Simulation summary

## MgNiCo$_{2}$N (P4/mmm, #123)
PET-OMat-S (machine-learned potential) results
bulk modulus: 155 GPa

## PdYLiSi (F-43m, #216)
DFT (r2SCAN) results
ΔE$_{f}$: -0.74 eV atom⁻¹

## BaGeO (R-3m, #166)
HSE12s results
average volume per atom: 27.4 Å3/atom

## BaAl2O4 (Ama2), +1% biaxial strain in the (001) plane
SCAN+rVV10 results
calculated minimum direct band gap: 4.386 eV
observed: unstrained BaAl2O4 (P63): band gap 5.8 eV (approximate)

## CdAg$_{3}$ (Pm-3m, #221), on the lattice of Ag3In
HSE12 results
calculated band-gap energy: 0.00 eV

## NbV2In (P4/mmm)
DFT (PBEsol) results
near-Fermi-level density of states (DOS, window half-width ≈ 0.4 eV): 0.851 states/eV per atom
Γ-point frequency of the computational cell's topmost phonon branch: 285.9 1/cm
mixing enthalpy with respect to P4/mmm Nb$_{3}$In and P4/mmm V$_{3}$In: 29.61 meV atom⁻¹

## Mg$_{2}$CdS$_{2}$Se (R3m, #160)
hybrid DFT (HSE06) results
CBM effective mass: 0.21 mₑ

## CuPt$_{5}$ (Cmmm, #65)
hybrid DFT (HSE06) results
near-Fermi-level density of states (DOS, window half-width ≈ 0.2 eV): 0.585 states/eV per atom

## CuNiTe (F-43m, #216), at 10 GPa
PBEsol+DMFT results
largest persistent d-electron local moment in the paramagnet: 0.053 μB
highest instantaneous on-site magnetic moment of the d electrons: 0.907 μB
quasiparticle mass enhancement: 1.143

## AgAl2O3Br (Cm)
hybrid DFT (HSE06) results
average volume per atom: 15.4 Å3/atom

## HgMgS$_{2}$ (P-4m2, #115)
DFT (PBEsol) results
θ$_{D}$ from elastic constants: 211.0 K

## Sn$_{5}$GeSi$_{4}$C$_{2}$ (Cm, #8), +1% biaxial strain in the (001) plane
DFT (r2SCAN) results
strain energy per atom: 2.543 meV atom⁻¹
average of the two in-plane principal stresses (tension taken as positive): 1.836 GPa

## CaZnAsN (P4/nmm)
HSE03 results
average volume per atom: 17.5 Å3/atom

## FeCo2Pt (P4/mmm)
SevenNet-l3i5 (machine-learned potential) results
ΔE$_{f}$: -0.14 eV atom⁻¹

## Mg$_{4}$BeSSe$_{4}$ (R3m, #160)
PET-OMat-S (machine-learned potential) results
elastic stiffness c44: 14.29 GPa
polycrystalline Poisson's ratio ν (Hill average): 0.340
aggregate compressional wave velocity V$_{P}$: 4.874 km s⁻¹
v$_{t}$ (polycrystal): 2.403 km s⁻¹
θ$_{D}$ from elastic constants: 277.6 K

## ZrOsGa (P-62m)
DFT (PBEsol) results
ρ(300 K): 72.5 μΩ cm

## Sn2GeSe3 (P3m1), +0.8% biaxial strain in the (11-20) plane
DFT (PBEsol) results
average volume per atom: 25.0 Å3/atom

## N2H8AtCl (F-43m), at 6 GPa
BEEF-vdW results
average volume per atom: 10.4 Å3/atom

## Ga$_{5}$P$_{3}$As$_{2}$ (Cm, #8), at 2 GPa
DFT (LDA) results
average volume per atom: 20.4 Å3/atom

## HfCu$_{2}$Rb$_{2}$S$_{4}$ (C222, #21)
AM05 results
average volume per atom: 23.6 Å3/atom

## Ga$_{2}$Pd$_{2}$ScLa (P-3m1, #164)
PBEsol+SOC results
near-Fermi-level density of states (DOS, window half-width ≈ 0.2 eV): 0.728 states/eV per atom

## Mg2CuAgSb2 (P-4m2)
DFT (r2SCAN) results
near-Fermi-level density of states (DOS, window half-width ≈ 0.4 eV): 0.102 states/eV per atom
Hill-averaged shear modulus G$_{H}$: 31.92 GPa
aggregate Young's modulus Y (VRH): 83.22 GPa
Γ-point frequency of the computational cell's topmost phonon branch: 216.2 1/cm
mixing enthalpy with respect to F-43m MgAgSb and F-43m MgCuSb: 5.407 meV atom⁻¹
polycrystalline Poisson's ratio ν (Hill average): 0.303

## chalcopyrite ZnGeP2 (I-42d), +1.12% shear strain between [100] and [001]
PBEsol+D3(BJ) results
strain energy per atom: 0.457 meV atom⁻¹
τ$_{shear}$: 0.692 GPa

## AgCu (Pmmn, #59)
DFT (r2SCAN) results
ΔE$_{f}$: 0.14 eV atom⁻¹